formula & space group & method & result \\
\hline
La$_{2}$NNiP & P2$_{1}$/m, no. 11 & DFT (r2SCAN) & second-order elastic constant C$_{44}$ 60.9 GPa; second-order elastic constant C$_{55}$ 34.6 GPa; second-order elastic constant C$_{66}$ 48.1 GPa; second-order elastic constant C$_{15}$ 4.9 GPa; second-order elastic constant C$_{25}$ 2.7 GPa; second-order elastic constant C$_{35}$ -5.3 GPa \\
InRh$_{5}$V$_{4}$ & P4/mmm, no. 123 & DFT (r2SCAN) & second-order elastic constant C$_{11}$ 404 GPa; second-order elastic constant C$_{12}$ 69.9 GPa; second-order elastic constant C$_{13}$ 164 GPa; second-order elastic constant C$_{33}$ 325 GPa; second-order elastic constant C$_{44}$ 102 GPa; second-order elastic constant C$_{66}$ 57.1 GPa \\
Ba$_{2}$InS$_{5}$Sn & Cmc2$_{1}$, no. 36 & r2SCAN+rVV10 & second-order elastic constant C$_{44}$ 20.5 GPa; second-order elastic constant C$_{55}$ 20.9 GPa; second-order elastic constant C$_{66}$ 29.2 GPa \\
AuNaO$_{8}$S$_{2}$ & P2$_{1}$/c, no. 14 & DFT (r2SCAN) & second-order elastic constant C$_{44}$ 17.7 GPa; second-order elastic constant C$_{55}$ 11.7 GPa; second-order elastic constant C$_{66}$ 20.6 GPa; second-order elastic constant C$_{15}$ 4.6 GPa; second-order elastic constant C$_{25}$ 3.6 GPa; second-order elastic constant C$_{35}$ 0.0 GPa \\